HfTaTeSSe<sub>2</sub> (No. 6), 1 + 1 superlattice | r2SCAN+rVV10 | mean bond length at the S site for 3-fold coordination 2.523 Å | mean bond length at the Te site for 3-fold coordination 2.823 Å
CsGdSeS (No. 10), 1 + 1 superlattice | DFT-PBEsol | mean bond length at the S site for 3-fold coordination 2.796 Å | mean bond length at the Se site for 3-fold coordination 2.869 Å